DFT results

Compound; Symmetry; Functional; Ge p partial density of states at the Fermi level [per eV per atom of any kind]
NaIrGe3; I4mm, No. 107; r2SCAN meta-GGA; 0.252
Ir3Ge7; Im-3m; r2SCAN meta-GGA; 0.040